r2SCAN meta-GGA predicts that orthorhombic yttrium metaborate (space group Ibam) has a ΔEf of -2.97 eV/atom.
DFT (PBE) gives CsPt2AuTe4 (space group Cmmm) a ΔEf of -0.39 eV/atom.
DFT (PBE) gives orthorhombic AcPb2SrO6 (space group Imm2) a ΔEf of -1.89 eV/atom.
r2SCAN+rVV10 predicts that hexagonal Sn4InRa (space group P6/mmm) has a ΔEf of -0.29 eV/atom.
r2SCAN+rVV10 predicts that triclinic RhPtSBr5 (space group P-1) has a ΔEf of -0.46 eV/atom.
r2SCAN meta-GGA predicts that YGe2OBr3 (space group P-3m1) has a ΔEf of -1.59 eV/atom.
r2SCAN meta-GGA predicts that tetragonal Al4Mo2Gd (space group I4/mmm) has a ΔEf of -0.40 eV/atom.
rev-vdW-DF2 gives orthorhombic germanous chloride (space group Pbcn) a ΔEf of -0.93 eV/atom.
r2SCAN meta-GGA predicts that orthorhombic ReScB2 (space group Pnma) has a ΔEf of -0.71 eV/atom.
r2SCAN meta-GGA predicts that tetragonal MnCsTe2 (space group I-4m2) has a ΔEf of -0.77 eV/atom.
DFT (PBE) gives CaPd4In3 (space group Im-3m) a ΔEf of -0.57 eV/atom.
r2SCAN+rVV10 gives rhombohedral Zn3BaLiAs3 (space group R3m) a ΔEf of -0.71 eV/atom.